Simulation summary

## 4H-SiC (space group P63mc), P on Si's site next to a vacancy of Si, 4H polytype, charge -2, C1 but nearly Cs symmetry
HSE06 at r2SCAN's lattice results
shortest P–C bond length at the defect: 1.694 Å

## (110) face of bare tantalum, ordered monolayer of the amine C18H39N (R-NH2 → RNH2*, R = octadecyl), 2-molecule cell, 5.21 molecules/nm²
rev-vdW-DF2 results
remark: not checked against measurements
ΔE$_{rxn}$ per molecule (vs uncoated surface + gas, negative if favourable): -2.38 eV
grafting energy per unit area from the vapour onto the ungrafted surface (negative = favourable): -12.4 eV/nm²
work function Φ of the uncoated substrate: 5.01 eV

## amorphous Ga-Zn oxide (Ga:Zn = 1:1), Zn atom (bonded to 4 O at 1.93 to 2.09 Å), defect-free, quenched sample 7
LAK on r2SCAN geometries results
remark: such values missed their lab check; a learned potential made the glass
⁶⁷Zn quadrupolar coupling constant C_Q: -15.5 MHz

## cubic indium arsenide (space group F$\bar{4}$3m), C substitutional on As (C$_\text{As}$), q = -1
r2SCAN + T-matrix results
remark: not checked against measurements; the defect's scattering is probably a little low; a charged defect's resonance can depend on the cell's size; the host's gap nearly or wholly closes in this functional
lowest phonon scattering resonance frequency (sharp or broad) from phase-shift analysis: 2.3 THz

## clean (110) surface of tungsten, band of the W-O stretch of O bonded to C and W (mixed with the symmetric W-C stretch of C bonded to O, Ru and two W; one mode per cell) at the reacting site after the step Ru(dmbd)(CO)3 → Ru(dmbd)(CO)2* + CO* (dmbd = 2,3-dimethylbutadiene), computational cell 1.1 nm² in area
rev-vdW-DF2 results
remark: not checked against measurements; the product may have lower forms
integrated IR absorption intensity per cell, polarised along the surface normal: 0.1 km/mol

## MgF2(110), reaction Mg* + 2 F* + 2 NH3(g) → Mg vacancy + Mg(NH2)2(g) + 2 HF(g) at a top Mg atom (originally bonded to 5 F), 1.58 nm² cell
RPBE//r2SCAN+rVV10 results
remark: r2SCAN+rVV10 missed its lab check on which materials etch
overall reaction energy per removed atom: 7.00 eV

## Zn/Ir(111) (single adatom, B step, triangular microfacet)
r2SCAN+rVV10 results
remark: the program warned about an electronic state
energy change on moving from the terrace to the foot of the step: -0.763 eV

## B4 zinc oxide, Ag–In complex (Ag$_\text{Zn}$–In$_\text{Zn}$), charge 0, atom: In with 4 O at 2.03 to 2.07 Å, part of the defect
PBEsol ΔSCF on r2SCAN geometries results
remark: such values missed their lab check, which had only other elements
In 3d core-level binding energy shift relative to substitutional In on the Zn site in charge state +1: -0.50 eV

## Mo2C (space group Pbcn), S trapped at a vacancy of Mo, S next to 4 Mo and 2 C, host C displaced off the lattice sites
r2SCAN results
remark: not checked against measurements; the lowest interstitial has a host atom off its site, which may take a high barrier to reach; in the undisturbed crystal it would dissolve less, bind to vacancies more strongly and perhaps move faster
interstitial S–vacancy binding energy without zero-point correction (positive = attractive): 2.83 eV
interstitial S–vacancy binding energy including zero-point energy (positive = attractive): 2.85 eV

## amorphous Ga$_{2}$O$_{3}$ (a-Ga$_{2}$O$_{3}$), Ga atom (bonded to 4 O; to 5 O without the defect; 2.18 Å from the defect) at an O vacancy holding one H (charge +1; as H on metal; the missing O was bonded to 3 Ga; nearest metals Ga at 1.9 Å, Ga at 1.9 Å, Ga at 2.2 Å, Ga at 3.2 Å and Ga at 3.4 Å)
r2SCAN results
remark: such values missed their lab check; a learned potential made the glass
NQCC C_Q for Ga-71: 28.3 MHz
electric field gradient asymmetry parameter: 0.45

## atomic hydrogen on the aluminum/rhodium-terminated RhAl(110) surface precovered with iodine at 4.9 atoms/nm², slab area 1.01 × 10⁻¹⁴ cm² per cell
r2SCAN+rVV10//rev-vdW-DF2 results
remark: the same calculation in rev-vdW-DF2 missed its lab check on clean surfaces
ΔE$_{f}$ (vs. H$_{2}$(g)): -0.46 eV
ΔE$_{ads}$ relative to the clean surface (positive = weaker adsorption): 0.14 eV

## a-SiO$_{2}$/a-InGaZnO$_{4}$ stack, O vacancy with added N (charge +5; 2.1 Å into the amorphous InGaZnO4 from the interface; nearest its centre are N at 0.0 Å, O at 1.2 Å and O at 1.3 Å) in a stack
PBEsol on HSE06 geometries results
remark: atoms' shifts narrowly missed their lab check; one small model of the interface; includes a wider rearrangement of the stack; an unsure alignment; atoms move off their sites; the passivant doesn't stay bonded at the defect
defect-induced initial-state O 1s core-level shift for one atom 3.0 Å from the defect center: 0.58 eV
defect-induced initial-state In 3d core-level shift for one atom 3.2 Å from the defect center: 0.49 eV
defect-induced initial-state O 1s core-level shift for one atom 3.2 Å from the defect center: 1.17 eV
defect-induced initial-state Ga 2p core-level shift for one atom 3.3 Å from the defect center: 0.61 eV
defect-induced initial-state O 1s core-level shift for one atom 3.4 Å from the defect center: 1.26 eV
defect-induced initial-state O 1s core-level shift for one atom 3.6 Å from the defect center: 0.59 eV